DFT results

Within r2SCAN meta-GGA, BaFe4Ge4 (space group P4/mmm, No. 123) is found to have a magnetic moment of 0.00 μ_B/atom.

Within r2SCAN meta-GGA, PdBrF (space group P3m1, No. 156) is found to have a magnetic moment of 0.00 μ_B/atom.

Li3(BH4)I2 (space group Cmc2_1, No. 36) was studied in GGA-PBE, where its magnetic moment equals 0.00 μ_B/atom.

Within r2SCAN meta-GGA, BaHgCdSb2 (space group Pnma, No. 62) is found to have a magnetic moment of 0.00 μ_B/atom.

Mg5Au5Sn7 (space group R3m, No. 160) was studied in r2SCAN meta-GGA, where its magnetic moment equals 0.00 μ_B/atom.

Within GGA-PBE, Na3CrO4 (space group Pmn2_1, No. 31) is found to have a magnetic moment of 0.12 μ_B/atom.

Within r2SCAN meta-GGA, PdP2O6 (space group Pmna, No. 53) is found to have a magnetic moment of 0.00 μ_B/atom.

BeWN2 (space group Pbca) was studied in r²SCANh, where its magnetic moment equals 0.00 μ_B/atom.